Computed values

When Ag2Ga2SeS3 (C2, #5) is calculated with r²SCAN, the largest electro-optic tensor element rij is 3.97 pm/V, the largest product of the cubed refractive index and the Pockels coefficient is 68.0 pm/V and the largest n³r divided by the dielectric constant along the field is 7.14 pm/V.